Task: estimate the ωB97M-V//ωB97X-D3(BJ) result for the gas-phase dissociation Mg(OiPr)2⁻ → Mg(OiPr)⁻ + OiPr (remark: not checked against measurements).
Answer: ΔE of dissociation at 0 K 3.14 eV

Q: What does ωB97M-V//ωB97X-D3(BJ) give for the gas-phase dissociation YH(NMe2)2⁻ → YH(NMe2)⁻ + NMe2 (remark: not checked against measurements)?
A: The ΔE of dissociation at 0 K is 3.31 eV.

Q: What does ωB97M-V//ωB97X-D3(BJ) give for the gas-phase dissociation HfCl3(hmds)⁺ → HfCl3⁺ + hmds (hmds: bis(trimethylsilyl)amido) (remark: not checked against measurements)?
A: The ΔE of dissociation at 0 K is 4.07 eV.

Q: What does ωB97M-V//ωB97X-D3(BJ) give for the gas-phase dissociation Y(NH2)(OEt)2⁻ → Y(NH2)(OEt)⁻ + OEt (remark: not checked against measurements; a structure keeps a stray imaginary mode)?
A: The ΔE of dissociation at 0 K is 4.33 eV.

Q: What does ωB97M-V//ωB97X-D3(BJ) give for the gas-phase dissociation Hf(allyl)(NMe2)3⁺ → Hf(NMe2)3 + allyl⁺ (remark: not checked against measurements)?
A: The ΔE of dissociation at 0 K is 4.39 eV.

Task: estimate the ωB97M-V//ωB97X-D3(BJ) result for the gas-phase dissociation CrO2(OH)(OtBu)⁺ → CrO2(OtBu) + OH⁺ (remark: not checked against measurements; the double hybrid and the other functionals disagree; the ion is at best metastable).
Answer: ΔE of dissociation at 0 K 6.47 eV

Task: estimate the ωB97M-V//ωB97X-D3(BJ) result for the gas-phase dissociation YEt2(OH)⁺ (rearranged) → YEt2 + OH⁺ (remark: not checked against measurements).
Answer: ΔE of dissociation at 0 K 11.54 eV

Q: What does ωB97M-V//ωB97X-D3(BJ) give for the gas-phase dissociation SiH(NMe2)2⁺ → SiH(NMe2) + NMe2⁺ (rearranged) (remark: not checked against measurements)?
A: The ΔE of dissociation at 0 K is 2.50 eV.

Task: estimate the ωB97M-V//ωB97X-D3(BJ) result for the gas-phase dissociation SiMe3(hfac)⁺ (in loosely held pieces) → SiMe3 + hfac⁺ (rearranged) (hfac: hexafluoroacetylacetonato) (remark: not checked against measurements).
Answer: ΔE of dissociation at 0 K 6.20 eV

Task: estimate the ωB97M-V//ωB97X-D3(BJ) result for the gas-phase dissociation GaMe3(thf)⁻ (in loosely held pieces) → GaMe3⁻ + THF (thf: tetrahydrofuran) (remark: not checked against measurements; the ion is at best metastable; a dipole-bound anion wouldn't show in this basis).
Answer: ΔE of dissociation at 0 K 0.26 eV